Computed values

[r2SCAN+rVV10] Pt(acac)2 precursor on hydroxylated α-Al2O3(0001) (bridging OH density 15.3 per nm²), molecular adsorbate, areal density 0.73 nm⁻² (remark: not checked against measurements): adsorbate binding energy Eb (more negative = stronger binding) = -1.63 eV
[CCSD(T)-corrected RPA+rSE//r2SCAN+rVV10] dried amorphous SiO2 with strained, exposed Si sites, 1.4 free OH/nm² and adsorbed HCl, molecular adsorbate, areal density 0.69 nm⁻² (remark: not checked against measurements; one small patch, and a learned potential made the glass; the surface is metastable, as it has a lower form): adsorbate binding energy Eb (more negative = stronger binding) = -0.33 eV
[rev-vdW-DF2//r2SCAN+rVV10] atomic N adsorbed on fluorinated monoclinic HfO2(001), with 7.6 bridging F per nm², 0.95/nm² coverage (remark: not checked against measurements; one of several forms of this termination; the surface is metastable, as it has a lower form; a bond of the surface opens): adsorbate binding energy Eb (more negative = stronger binding) = -1.91 eV, adsorption energy E_ads, with ½ E(N2) as the adsorbate reference = 3.24 eV
[ωB97M-V//r2SCAN+rVV10] GaMe3 adsorbed on Si(100)-(2×1), with one H on each dimer atom, molecular adsorbate, areal density 0.85 nm⁻² (remark: not checked against measurements; at best metastable, as a reacted form is lower in r2SCAN+rVV10): adsorbate binding energy Eb (more negative = stronger binding) = -0.52 eV